Simulation summary

| compound | space group | system | theory | remark | result |
|---|---|---|---|---|---|
| Mg2CdSe3 | Cc | lithium-for-magnesium substitution, 4a position with (x, y, z) = (0, 0.08, 0) | r2SCAN+rVV10 with HSE06 band edges | - | charge-state transition level (0/-1) referenced to the VBM 0.76 eV; charge-state transition level (0/-1) under the CBM 2.13 eV |
| K6Co2O5 | P42/mnm | (110) face, terminated by K over CoO2, from the bulk band edges | r2SCAN+U | The ionisation energy lies outside the usual range, so it may be wrong | EA -0.3 eV |